Compound; Symmetry; System; Functional; Result
NiAs-type titanium arsenide; -; -; PBEsol+DMFT; "highest long-lived on-site d-electron moment in the paramagnetic (PM) phase 0.198 μ_B; max. d-shell μ_inst 1.606 μ_B; m*/m_band 1.237"
TiW₂HfSi₄; Pm; -; PBEsol+DMFT; "highest long-lived on-site d-electron moment in the paramagnetic (PM) phase 0.027 μ_B; max. d-shell μ_inst 1.606 μ_B; m*/m_band 1.035"
MgZrIrCo; F-43m; -; PBEsol+DMFT; "highest long-lived on-site d-electron moment in the paramagnetic (PM) phase 0.233 μ_B; max. d-shell μ_inst 1.430 μ_B; m*/m_band 1.448"
NiPdFe; I4mm; -; PBEsol+DMFT; "highest long-lived on-site d-electron moment in the paramagnetic (PM) phase 2.571 μ_B; max. d-shell μ_inst 2.788 μ_B"
PdFe₄Zr; F-43m; -; PBEsol+DMFT; "highest long-lived on-site d-electron moment in the paramagnetic (PM) phase 1.624 μ_B; max. d-shell μ_inst 2.296 μ_B; m*/m_band 3.712"
TiSiC₂; P-4m2; -; PBEsol+DMFT; "highest long-lived on-site d-electron moment in the paramagnetic (PM) phase 0.025 μ_B; max. d-shell μ_inst 1.461 μ_B"
Rh₃Ta; P6₃/mmc; -; PBEsol+DMFT; "highest long-lived on-site d-electron moment in the paramagnetic (PM) phase 0.074 μ_B; max. d-shell μ_inst 1.263 μ_B; m*/m_band 1.126"
Mn2CoSn; F-43m; -2% biaxial strain in the (111) plane; PBEsol+DMFT; "highest long-lived on-site d-electron moment in the paramagnetic (PM) phase 3.502 μ_B; max. d-shell μ_inst 3.664 μ_B"
L10 IrV; -; -; PBEsol+DMFT; "highest long-lived on-site d-electron moment in the paramagnetic (PM) phase 0.316 μ_B; max. d-shell μ_inst 1.869 μ_B; m*/m_band 1.272"
Ni4CdSb; C2/m; -; PBEsol+DMFT; "highest long-lived on-site d-electron moment in the paramagnetic (PM) phase 0.122 μ_B; max. d-shell μ_inst 0.949 μ_B; m*/m_band 1.534"
AlNiMoW; F-43m; using the TaMoNiAl cell parameters; PBEsol+DMFT; "highest long-lived on-site d-electron moment in the paramagnetic (PM) phase 0.146 μ_B; max. d-shell μ_inst 1.671 μ_B; m*/m_band 1.228"
CrHfWN3; P3m1; -; PBEsol+DMFT; "highest long-lived on-site d-electron moment in the paramagnetic (PM) phase 0.838 μ_B; max. d-shell μ_inst 2.104 μ_B; m*/m_band 1.711"
Pd₃NiLa₂As₄; C222; -; PBEsol+DMFT; "highest long-lived on-site d-electron moment in the paramagnetic (PM) phase 0.062 μ_B; max. d-shell μ_inst 0.976 μ_B; m*/m_band 1.111"
TaNi₆Sb; Cmmm; using the Ni₆BiSb cell parameters; PBEsol+DMFT; "highest long-lived on-site d-electron moment in the paramagnetic (PM) phase 0.085 μ_B; max. d-shell μ_inst 1.008 μ_B; m*/m_band 1.360"
VHfB₄; Pmmm; superlattice period 1 + 1; PBEsol+DMFT; "highest long-lived on-site d-electron moment in the paramagnetic (PM) phase 0.421 μ_B; max. d-shell μ_inst 1.821 μ_B; m*/m_band 1.378"
TiNb2Mn3; P4/mmm; -; PBEsol+DMFT; "highest long-lived on-site d-electron moment in the paramagnetic (PM) phase 0.246 μ_B; max. d-shell μ_inst 1.887 μ_B; m*/m_band 1.362"